Simulation summary

1. Ag5AuZn6 [Cmmm]: r²SCAN resistivity times mean free path along worst axis 9.83 ×10⁻¹⁶ Ω m²
2. Zr5Mn4Cu [P4/mmm]: r²SCAN resistivity times mean free path along worst axis 205 ×10⁻¹⁶ Ω m²
3. Hf2NbRh [P4/mmm]: r²SCAN resistivity times mean free path along worst axis 17.2 ×10⁻¹⁶ Ω m²
4. Mg4In3 [I4/mmm]: r²SCAN resistivity times mean free path along worst axis 14.7 ×10⁻¹⁶ Ω m²
5. NiAu2 [I4/mmm]: r²SCAN resistivity times mean free path along worst axis 12.1 ×10⁻¹⁶ Ω m²
6. Cr5Rh6Sb [C2/m]: r²SCAN resistivity times mean free path along worst axis 23.0 ×10⁻¹⁶ Ω m²
7. TbFe2B2 [I4/mmm]: r²SCAN resistivity times mean free path along worst axis 25.4 ×10⁻¹⁶ Ω m²
8. SrLaIn6 [Pmm2]: r²SCAN resistivity times mean free path along worst axis 40.8 ×10⁻¹⁶ Ω m²
9. Ba2Zn4GaSi3 [P-4m2]: r²SCAN resistivity times mean free path along worst axis 92.0 ×10⁻¹⁶ Ω m²
10. BiTiSe2 [P2/c]: r²SCAN resistivity times mean free path along worst axis 26.4 ×10⁻¹⁶ Ω m²
11. Ti2MoGe [P4/mmm]: r²SCAN resistivity times mean free path along worst axis 19.0 ×10⁻¹⁶ Ω m²
12. Ge3Se4 [C2/m]: r²SCAN resistivity times mean free path along worst axis 28.3 ×10⁻¹⁶ Ω m²
13. Y2Ag3Si [Fmmm]: r²SCAN resistivity times mean free path along worst axis 27.0 ×10⁻¹⁶ Ω m²
14. Pd3AuSn [Cmcm]: r²SCAN resistivity times mean free path along worst axis 18.7 ×10⁻¹⁶ Ω m²
15. Mg3Ag4In2Ga2 [P-3m1]: r²SCAN resistivity times mean free path along worst axis 11.9 ×10⁻¹⁶ Ω m²
16. Y2TaPd9 [P4/mmm]: r²SCAN resistivity times mean free path along worst axis 41.7 ×10⁻¹⁶ Ω m²